We ran DFT (PBEsol) on Lu$_{2}$CoGa$_{8}$ intermetallic in P4/mmm (r2SCAN structure) and found that its specific Sharvin conductance, (001) plane is 0.353 ×10¹⁵ S/m², its specific Sharvin conductance, (100) plane is 0.624 ×10¹⁵ S/m², its specific Sharvin conductance, (110) plane is 0.658 ×10¹⁵ S/m², its specific Sharvin conductance, (101) plane is 0.604 ×10¹⁵ S/m² and its specific Sharvin conductance, (111) plane is 0.641 ×10¹⁵ S/m². We ran DFT (PBEsol) on alpha′-Ag$_{3}$In in Pm-3m (r2SCAN structure) and found that its specific Sharvin conductance, (001) plane is 0.791 ×10¹⁵ S/m², its specific Sharvin conductance, (110) plane is 0.841 ×10¹⁵ S/m² and its specific Sharvin conductance, (111) plane is 0.825 ×10¹⁵ S/m². When MnP-type ZrTe in Pnma (r2SCAN structure, axes b < c < a) is calculated with DFT (PBEsol), the specific Sharvin conductance, (111) plane is 0.222 ×10¹⁵ S/m². We ran TASK on Pt2Si in I4/mmm (remark: not checked against measurements) and found that its specific Sharvin conductance, (001) plane is 0.968 ×10¹⁵ S/m², its specific Sharvin conductance, (100) plane is 0.510 ×10¹⁵ S/m², its specific Sharvin conductance, (110) plane is 0.554 ×10¹⁵ S/m², its specific Sharvin conductance, (101) plane is 0.698 ×10¹⁵ S/m², its specific Sharvin conductance, (111) plane is 0.633 ×10¹⁵ S/m² and its ⟨G/A⟩ in the ballistic limit, averaged over all plane normals is 0.693 ×10¹⁵ S/m².